Q: What does HISS give for Ag₂CoGeSe₄ (space group Pmn2₁) (up-up-down-down magnetic structure)?
A: The highest spin moment of any atom is 2.460 Bohr magnetons.

Task: estimate the optB86b-vdW result for C22H14N2 (space group P21/c) (at 4 GPa).
Answer: hole effective mass (harmonic mean over directions) 1.715 mₑ

Q: What does r2SCAN give for Co6SiGe3 (space group Cm) (-3.6% uniaxial strain along [001])?
A: The strain energy is 13.35 meV atom⁻¹ and the uniaxial tensile stress (negative in compression) is -9.751 GPa.

Q: What does r2SCAN give for Cs2LiCoC6N6 (space group Fm-3m) (remark: doubtful)?
A: The average electron effective mass is 6.47 mₑ.

Task: estimate the LDA result for MgLaNi4 (space group F-43m) (-1.5% biaxial strain in the (001) plane).
Answer: electronic DOS in a window of about ±0.2 eV centered on the Fermi energy 0.965 states/eV per atom

Q: What does HSE06 give for WO3 (space group Pbcn) (+2.4% uniaxial strain along [001])?
A: The calculated Eg (direct) is 2.881 eV.
In experiments on unstrained WO3 (P21/c), the smallest direct gap is 3.5 eV (direct optical gap, photoelectrochemical).

Q: What does HSE06 give for ordered Sn₀.₈Ge₀.₂Se (space group I4)?
A: The calculated Eg (direct) is 0.661 eV.

Task: estimate the rMS-RPBEl result for Sn₄GeSiC₂ (space group Pm).
Answer: calculated band gap 0.00 eV